Calculated properties

When hcp Mg is calculated with GGA-PBEsol (remark: doubtful), the mean NN distance is 3.147 angstrom and the cell length c is 5.106 angstrom. Experimentally, it has a = 3.209, c = 5.211 Å (hcp, 298 K).